Computed values

Calculations on the reaction O-Cu(acac)* + H2 → O-CuH* + Hacac (co-reactant's ligand exchange; following O-H* + Cu(acac)2 → O-Cu(acac)* + Hacac; the grafted Cu is bonded to one O of the surface) on hydroxylated (101) surface of α-cristobalite SiO2, 4.9 OH nm⁻², all single silanols (1.63 nm² cell) with r2SCAN+rVV10 yield a transition-state interatomic distance of the H–O bond made in the reaction of 1.47 Å, a transition-state interatomic distance of the Cu–H bond made in the reaction of 1.65 Å, a R(H-H) in the transition-state geometry, bond broken of 0.88 Å, a TS bond length of the shorter of the two Cu–O bonds that are cleaved of 1.91 Å, a transition-state interatomic distance of the Cu–O bond broken in the reaction, larger of two values of 2.77 Å and a lower bound on the magnitude of the imaginary frequency at the transition state of 462 1/cm.
With r2SCAN+rVV10, we obtain for the reaction H2O → OH* + H* (dissociative adsorption) on clean Ti(0001) (1.19 nm² cell) (remark: r2SCAN+rVV10's magnetism here may be an artefact) a d(H–O) at the TS (bond cleaved) of 1.07 Å and a lower bound on the magnitude of the imaginary frequency at the transition state of 323 1/cm.